[r2SCAN+rVV10] Si(100)-(2×1), with one H on each dimer atom, methoxo(methyl)bis(methylcyclopentadienyl)hafnium adsorbed, 1.18 nm² cell: nearest-neighbor distance from the molecule's Hf to surface H = 3.40 Å